face-centered cubic Au(100) on top of monoclinic NdS2(100) by r2SCAN+rVV10 → shortest distance across 2.49 Å, interface dipole 0.276 eV
cubic Ir(111) on top of trigonal CaMg2Sb2(0001) by r2SCAN+rVV10 → shortest distance across 2.65 Å, interface dipole 2.64 eV
hexagonal TaS2(0001) on top of rhombohedral NaInSe2(10-14) by r2SCAN+rVV10 → shortest distance across 3.11 Å, interface dipole 0.735 eV
hexagonal BeO(10-10) on top of monoclinic ZnSiO3(100) by r2SCAN+rVV10 → shortest distance across 1.65 Å
face-centered cubic Al(100) on top of cubic antiperovskite Na3OCl(100) by r2SCAN+rVV10 → shortest distance across 1.81 Å, interface dipole 2.87 eV
tetragonal Sn(100) on top of rhombohedral SrNiF6(11-20) by r2SCAN+rVV10 → shortest distance across 2.03 Å, interface dipole -3.43 eV
rhombohedral RbSmO2(10-11) on top of cubic Si(111), fit 2 by r2SCAN+rVV10 → shortest distance across 1.69 Å
hcp Er(10-11) on top of hexagonal SrCuAs(0001), fit 2 by r2SCAN+rVV10 → shortest distance across 3.35 Å, interface dipole 1.07 eV
tetragonal LaOF(100) on top of trigonal SiO2(01-11) by r2SCAN+rVV10 → shortest distance across 1.58 Å
cubic TiN(100) on top of tetragonal TaAs(001) by r2SCAN+rVV10 → shortest distance across 2.21 Å, contact potential -1.48 eV
Fm-3m TiN(100) on I-42m Ag2BaGeS4(001) by r2SCAN+rVV10 → shortest distance across 2.46 Å, interface dipole -0.877 eV
cubic NiAl(110) on top of α-GaF3(10-14) by r2SCAN+rVV10 → shortest distance across 1.77 Å, interface dipole -2.55 eV
P-3m1 ZrTe2(0001) on Fm-3m CaF2(111), fit 2 by r2SCAN+rVV10 → shortest distance across 3.16 Å, interface dipole 0.145 eV
F-43m NiMnSb(100) on P63mc InN(11-20), fit 3 by r2SCAN+rVV10 → shortest distance across 1.86 Å, interface dipole -0.763 eV
tetragonal WSi2(101) on top of tetragonal La2O2Te(101) by r2SCAN+rVV10 → shortest distance across 3.06 Å, interface dipole 2.11 eV
hexagonal Nb2AlC(0001) on top of hexagonal Ba4Ta2O9(10-10), fit 2 by r2SCAN+rVV10 → shortest distance across 1.99 Å, interface dipole 3.28 eV
D019 Ti3Al(0001) on top of trigonal BaMg2P2(0001) by r2SCAN+rVV10 → shortest distance across 2.53 Å, interface dipole 1.62 eV
hexagonal SrAg5(0001) on top of rhombohedral MgPSe3(0001) by r2SCAN+rVV10 → shortest distance across 2.59 Å, interface dipole -0.636 eV
rhombohedral Bi(01-12) on top of orthorhombic P2O5(100) by r2SCAN+rVV10 → shortest distance across 3.09 Å, interface dipole 0.0141 eV
monoclinic MoO2(10-1) on top of tetragonal AlInP2(100) [zincblende (110)] by r2SCAN+rVV10 → shortest distance across 1.67 Å, interface dipole -0.268 eV
cubic PdCu3(110) on top of rhombohedral NaInS2(10-14) by r2SCAN+rVV10 → shortest distance across 2.25 Å, interface dipole 0.695 eV
body-centered cubic W(110) on top of ferroelectric orthorhombic HfO2(100), fit 2 by r2SCAN+rVV10 → shortest distance across 2.01 Å, interface dipole 0.304 eV
Pnma PtSi(100) on I-42d CuBSe2(110) by r2SCAN+rVV10 → shortest distance across 2.00 Å, interface dipole 0.298 eV
face-centered cubic Al(111) on top of trigonal BaMg2Sb2(0001), fit 3 by r2SCAN+rVV10 → shortest distance across 2.78 Å, interface dipole 0.498 eV
orthorhombic OsAs2(101) on top of B3 AlSb(100) by r2SCAN+rVV10 → shortest distance across 2.53 Å, interface dipole -0.358 eV
Fm-3m Au(110) on P-4m2 AlGaAs2(100) [zincblende (110)] by r2SCAN+rVV10 → shortest distance across 2.48 Å, interface dipole 0.309 eV
antifluorite Rh2P(111) on top of trigonal HfSe2(0001) by r2SCAN+rVV10 → shortest distance across 2.52 Å, interface dipole -0.390 eV
Cu3Au-type HfIr3(110) on top of rhombohedral AlF3(10-14) by r2SCAN+rVV10 → shortest distance across 2.06 Å, interface dipole -2.11 eV
tetragonal Ni3P(110) on top of trigonal BaMg2Bi2(0001) by r2SCAN+rVV10 → shortest distance across 2.46 Å, interface dipole 1.46 eV
body-centered cubic Ta(110) on top of tetragonal Ba2ZnN2(110) by r2SCAN+rVV10 → shortest distance across 1.96 Å, interface dipole 2.99 eV
Immm Nb3B4(001) on F-43m GaP(110) by r2SCAN+rVV10 → shortest distance across 2.43 Å, interface dipole -1.09 eV
face-centered cubic Al(111) on top of rhombohedral Ti2O3(0001) by r2SCAN+rVV10 → shortest distance across 2.67 Å